GW (G0W0 from PBE) gives 1T-HfSe2 (P-3m1) (+0.75% shear deformation between [11-20] and [0001]) a calculated bandgap of 0.92 eV. In experiments on unstrained HfSe2 (CdI2 type, P-3m1), the band gap is 1.13 eV (indirect, optical absorption).
SCAN gives trigonal Ir1 Se2 (P-3m1) (biaxially strained by +1.2% in the (0001) plane) an electronic DOS g(EF) of 0.604 states/eV per atom and a mean Fermi velocity ⟨vF⟩ of 4.392 10⁵ m/s.
DFT (PBEsol) predicts that orthorhombic B4 Mn1 (Immm) (moments aligned ferromagnetically) has a density of states within about 0.4 eV of the Fermi energy of 0.188 states/eV per atom, a spin polarization P close to the Fermi level of -4.40 % and a largest single-site spin moment (m_max) of 0.516 μB.
r2SCAN+D3(BJ) gives PbFCl-type BiOBr (-0.75% uniaxial strain parallel to [100]) (remark: without LO-TO splitting) a maximum zone-center phonon frequency (no LO-TO splitting) of 476 cm-1.
r2SCAN+rVV10 predicts that orthorhombic Pb1 S1 Se1 Sn1 (Amm2) has a calculated smallest direct gap of 1.007 eV.
DFT (PBE) gives tetragonal Pb3 S2 Se1 (I4/mmm) (biaxially strained by +0.8% in the (001) plane) an electron band mass of 0.15 m_0.
DFT (PBEsol) predicts that monoclinic Fe1 Ni2 Ti2 Zr1 (P21/m) ((001) in-plane biaxial strain of +2%, no out-of-plane cell relaxation) has an avg. NN distance rNN of 2.500 angstrom, a smallest first-neighbour distance of iron of 2.533 angstrom and a distance from Fe to its farthest first-shell neighbor of 3.055 angstrom.
r2SCAN+rVV10 predicts that GeBiSbTe4 (R-3m) (at 8 GPa) has a cell parameter a of 4.122 angstrom, a lattice constant c of 78.38 angstrom, a theoretical density of 7.894 g cm⁻³, an avg. NN distance rNN of 2.915 angstrom, a smallest first-neighbour distance of tellurium of 2.864 angstrom and a distance from Te to its farthest first-shell neighbor of 3.141 angstrom.